DFT results

| Crystal | Symmetry | System | Method | Remark | Substitution energy [eV] |
|---|---|---|---|---|---|
| monoclinic tungsten diarsenide | C2/m | Sb_As (8-fold site), 1 out of 24 | vdW-DF-cx | doubtful: it includes the strain energy of another functional's geometry | 0.67 |
| HfSn2S6 | P-3m1 | Br substituting for S (site 1 of 3), 1 in 24 | r2SCAN+rVV10 | doubtful: it includes the strain energy of another functional's geometry | 0.18 |
| phi-Mn₃Al₁₀ | - | Fe_Mn, 1 out of 6 | r2SCAN+rVV10 | - | 0.02 |
| cubic TaRuCoAl | F-43m | Zn_Al, 1 out of 8 | SevenNet-l3i5 (machine-learned potential) | - | 1.23 |
| defect chalcopyrite zinc aluminum telluride | - | Pb_Al (site 2 of 2), 1 out of 10 | HSE | - | 1.66 |
| monoclinic silicon disulfide | P2₁/c | Pd_Si, 1 out of 12 | rVV10 | - | 3.06 |
| rhombohedral Ga₇P₄As₂Sb | R3m | In_Ga (site 3 of 7), 1 out of 21 | SG4 | doubtful: it includes the strain energy of another functional's geometry | 0.43 |
| tetragonal SrRu₂P₂ | I4/mmm | Pd_Ru, 1 out of 10 | r²SCAN | - | 0.40 |